At the r2SCAN meta-GGA level, Sc4In4N (space group P4/mmm) shows an elastic shear modulus of 54 GPa and an elastic modulus of 134 GPa.

At the r2SCAN meta-GGA level, GeSiC2 (space group P-4m2) shows an elastic shear modulus of 180 GPa and an elastic modulus of 420 GPa.

At the r²SCAN+rVV10 level, NaSrP (space group P-62m) shows an elastic shear modulus of 32 GPa and an elastic modulus of 78 GPa.

According to r2SCAN meta-GGA, YIrN2 (space group R-3m) has an elastic shear modulus of 169 GPa and an elastic modulus of 416 GPa.

According to r2SCAN meta-GGA, Nb6GeSb (space group Pm-3) has an elastic shear modulus of 68 GPa and an elastic modulus of 182 GPa.

At the r2SCAN meta-GGA level, CsCuS2 (space group Cmcm) shows an elastic shear modulus of 6 GPa and an elastic modulus of 16 GPa.

According to r2SCAN meta-GGA, ScMgSb (space group P4/nmm) has an elastic shear modulus of 33 GPa and an elastic modulus of 83 GPa.

At the r2SCAN meta-GGA level, NbTe2 (space group C2/m) shows an elastic shear modulus of 22 GPa and an elastic modulus of 55 GPa.

According to r²SCAN+rVV10, Cs4OCl2 (space group Cmmm) has an elastic shear modulus of 5 GPa and an elastic modulus of 14 GPa.

At the r2SCAN meta-GGA level, LiPrZn2Al2 (space group Cmmm) shows an elastic shear modulus of 47 GPa and an elastic modulus of 115 GPa.

According to r2SCAN meta-GGA, LaOs3IrSb12 (space group R-3) has an elastic shear modulus of 73 GPa and an elastic modulus of 179 GPa.

According to r2SCAN meta-GGA, CaLaO2(O2) (space group Cm) has an elastic shear modulus of 27 GPa and an elastic modulus of 72 GPa.